r2SCAN+rVV10 run on zinc-blende-type GaN alloyed with Be and Sn at cation fractions of 25% and 25%, respectively, stress-free, one quasi-random Ga24Be12Sn12N48 cell finished: effective coordination number of gallium = 4.0, mean interatomic distance from Ga to its bonded neighbors = 1.948 Å, effective coordination number of tin = 4.0, mean interatomic distance from Sn to its bonded neighbors = 2.050 Å, effective coordination number of beryllium = 3.9, mean interatomic distance from Be to its bonded neighbors = 1.815 Å